DFT results

Calculations on a surface Si atom (bonded to 3 Co and 3 Si, and to Cl of the adsorbate; level with the adsorbate-free surface's top heavy atom) beside reacted SiHCl3 (split into Cl2Si (on Co and Si), H (on Si) and Cl (on Co and Si)) on pristine CoSi2(111) terminated by a complete Si–Co–Si triple layer (coverage 0.91 per nm²) with r2SCAN+rVV10 (remark: other products may be lower) yield a shortest bond length Si-Co of 2.21 Å, a longest bond length Si-Co of 2.31 Å, a shortest bond length Si-Si of 2.57 Å, a longest bond length Si-Si of 2.60 Å and a bond length Si-Cl (to the adsorbate) of 2.19 Å.